First-principles data

PET-OMAD-S (machine-learned potential) gives rhombohedral AgInS2 (silver indium sulfide) (R-3m) an E_f of -0.39 eV atom⁻¹.
SevenNet-0 (machine-learned potential) gives monoclinic O1 S7 Sc4 (Cm) (remark: doubtful: it relaxed to a cell whose proportions differ from the given one's by over 8%) an E_f of -1.62 eV atom⁻¹.
DFT (r2SCAN) predicts that cubic intermetallic Mn3Rh (Pm-3m) (remark: doubtful: a missing or small moment may come from starting with too little spin, or none) has an E_f of 0.40 eV atom⁻¹.
DFT (r2SCAN) predicts that tetragonal BeAl2Se4 (beryllium aluminum selenide) (I-4) has an E_f of -0.99 eV atom⁻¹.